Simulation summary

DFT (r2SCAN) gives orthorhombic La2Au2Si3 (space group Cmcm) a mean imaginary dielectric constant ε₂ due to interband transitions at wavelengths of 800 to 2500 nm of 29.

r²SCAN+U predicts that monoclinic KNiGa2(PO4)3·2H2O (space group C2/c) has an avg. Bader charge (K) of 0.91 e, an avg. Bader charge (Ni) of 1.42 e, an avg. Bader charge (Ga) of 2.09 e, an avg. Bader charge (H) of 0.63 e, an avg. Bader charge (P) of 3.88 e and an avg. Bader charge (O) of -1.48 e.